Simulation summary

At the PBEsol on HSE06 geometries level, a chromium-on-silicon substitution (CrSi) in 3C-SiC (3C polytype, charge 0, spin 1, about Td symmetry, nucleus: Cr with 4 C at 1.95 Å, part of the defect and with the most spin) (remark: transition-metal guests' couplings missed their lab check; the orbital term is left out, and may be large) shows an isotropic ⁵³Cr hyperfine coupling constant of 17.5 MHz and a b(⁵³Cr) (hyperfine convention A∥ = a_iso + 2b) of 0.00 MHz.

At the HSE06 level, a substitutional chromium dopant (CrGe) in diamond-cubic Ge (space group No. 227) (at the measured lattice, charge -1, spin 3/2, about C3v symmetry, nucleus: Cr with 4 Ge at 2.45 to 2.46 Å, part of the defect and with the most spin) (remark: transition-metal guests' couplings missed their lab check; may be spin-contaminated; sensitive to the k-mesh; the orbital term is left out, and may be large) shows an isotropic ⁵³Cr hyperfine coupling constant of 10.8 MHz and a b(⁵³Cr) (hyperfine convention A∥ = a_iso + 2b) of -3.70 MHz.